DFT results

r2SCAN meta-GGA run on monoclinic rubidium copper manganese sulfide RbCuMn3S4 (P2/m) finished: formation energy = -0.98 eV per atom
r2SCAN meta-GGA run on tetragonal BiEuFS2 (P4/nmm) finished: density = 6.69 g/cm³, cohesive energy = 4.24 eV/atom, states at Fermi level = 0.99 per eV per atom
r2SCAN meta-GGA run on GdRh4B (P6/mmm) finished: density = 10.62 g/cm³, energy above competing phases = 106 meV/atom, cohesive energy = 5.88 eV/atom, states at Fermi level = 0.87 per eV per atom
PBEsol+DMFT at 600 K, paramagnetic run on rhombohedral manganese technetium oxide MnTcO3 (R-3), double counting: following, kelvin: 600 finished: gap of the paramagnet by DMFT = 1.6 eV, paramagnet's largest lasting local moment along one axis by DMFT = 4.8 μB, largest instantaneous local moment along one axis by DMFT = 4.82 μB